DFT results

amorphous InGaZnO₄ quenched at 270 K/ps, Zn atom (bonded to 4 O; 2.93 Å from the defect) at interstitial H (charge -1; as H on metal; nearest metals Zn at 1.7 Å, In at 1.8 Å, Zn at 2.9 Å, Ga at 3.2 Å and In at 3.4 Å) by LAK on r²SCAN geometries (remark: such values missed their lab check; a learned potential made the glass; usually not the lowest form at this charge; includes a lasting rearrangement of the glass) => quadrupole coupling C_Q of ⁶⁷Zn 13.5 MHz